Compound	Space group	Functional	Result
Mg₂Ag₅Au₅	#12	DFT-r2SCAN	plasma energy ħω_p 6.85 eV; square root of the mean-square Fermi velocity 11.1 ×10⁵ m/s; ρ0 × λ 12.1 ×10⁻¹⁶ Ω m²; minimum plasma frequency 6.64 eV; max. plasma freq. 6.96 eV; ρλ product along the best axis 11.8 ×10⁻¹⁶ Ω m²
Pb₂P₂S₆	#14	DFT-r2SCAN	VB1–VB2 splitting 0.00 eV
V₂Mo₁₃	#2	DFT-r2SCAN	elastic modulus c44 134 GPa; elastic modulus c55 124 GPa; elastic modulus c66 109 GPa; elastic modulus c14 -5.0 GPa; elastic modulus c15 35.7 GPa; elastic modulus c16 -11.2 GPa
Ti₄MnCo₃	#123	DFT-r2SCAN	elastic modulus c11 314 GPa; elastic modulus c12 96.4 GPa; elastic modulus c13 97.9 GPa; elastic modulus c33 303 GPa; elastic modulus c44 75.4 GPa; elastic modulus c66 78.1 GPa
C₂₃H₁₂OS₂	#5	r²SCAN+rVV10	convex hull distance ΔE_hull 226 meV atom⁻¹; cohesive energy 5.58 eV atom⁻¹; mass density 1.59 g cm⁻³
Cd₃In₂Se₆	#146	r²SCAN+rVV10	band center ε_4p − E_VBM of occupied Se states -2.01 eV
Ca2(SO4)2·H2O	P31	r²SCAN+SOC	valence-band spin splitting 0.00 meV; CB spin splitting 0.00 meV
ScMnFe₄	#216	r²SCAN+SOC	spin-only magnetisation 1.80 T